formula; symmetry; functional; result
C₁₀H₉F₂N₃O; P-1; HSE06; "calculated Eg^dir 4.61 eV; calculated band gap with SOC 4.61 eV"
Sr₃Tc₂O₇; I4/mmm; r²SCAN; "shear modulus G 82.6 GPa; modulus of elasticity 211 GPa; Poisson's ratio ν 0.28; D_calc 5.92 g/cm3; bulk modulus of elasticity 157 GPa; elastic anisotropy index Aᵁ 0.24"
CsKRuF₆; Cm; HSE06; calculated E_gap 2.57 eV
PbCu(HF2)F4; P-1; r²SCAN; "energy above the convex hull 71 meV per atom; cohesive energy Ec 3.52 eV/atom; D_calc 5.63 g/cm3; heat of formation with spin-orbit effects included -1.889 eV/atom"
PbVOBr₄; C2; r2SCAN+U+rVV10; "energy above the convex hull 20 meV per atom; D_calc 5.67 g/cm3; heat of formation with spin-orbit effects included -1.231 eV/atom"
Mg₃Rh₂Sn₂; R-3m; r²SCAN; "principal component of the electric field gradient at the rhodium site 3.28 ×10²¹ V/m²; ηQ(Rh) 0.00; principal component of the electric field gradient at the tin site 20.4 ×10²¹ V/m²; ηQ(Sn) 0.00"
Ba₃SrIr₂O₉; P-3m1; r²SCAN; E_f -2.14 eV/atom
Ba₂ZnP₂; Cmc2₁; r2SCAN+rVV10; conduction-band effective mass 0.55 mₑ
Ti₂NbRh₃; P4/mmm; r²SCAN; Fermi-level density of states 1.03 per eV per atom
YSeS; Immm; r²SCAN; "energy above the convex hull 16 meV per atom; cohesive energy Ec 5.13 eV/atom; D_calc 4.61 g/cm3"
LiTl₂AgSe₄; I-4; r2SCAN+rVV10; "mean Bader atomic volume of lithium 3.8 Å3; mean Bader atomic volume of thallium 26.5 Å3; mean Bader atomic volume of silver 24.0 Å3; mean Bader atomic volume of selenium 35.3 Å3"
NiPt₂; Pnma; r²SCAN; local magnetic moment on Ni 1.10 Bohr magnetons
In2Ga3As3S3; Pmm2; r2SCAN+rVV10; "me*[100] 0.12 mₑ; electron effective mass along the c axis 0.15 mₑ; electron mass parallel to the b-axis 0.15 mₑ"
Ni₆IrZn; P4/mmm; r²SCAN; "magnetisation μ0M 0.61 T; electron spin polarisation at εF -50 %"
ScFe10Si2; Immm; r2SCAN with spin–orbit coupling; spin magnetization μ₀M 1.69 T
CaCeAg₂Cl₈; P2/m; r2SCAN+rVV10; "energy above the convex hull 40 meV per atom; cohesive energy Ec 3.80 eV/atom; D_calc 3.56 g/cm3"